First-principles data

BiTe [F-43m] was studied in RPA@r²SCAN, where its relative energy (rocksalt phase = 0) equals 366.6 meV per atom.